## cubic La₃Au₃Sb₄ (I-43d)
r²SCAN+rVV10 results
one-dimensional rms displacement of La atoms at 0 K: 0.036 Å
one-dimensional rms displacement of Au atoms at 0 K: 0.036 Å
one-dimensional rms displacement of Sb atoms at 0 K: 0.037 Å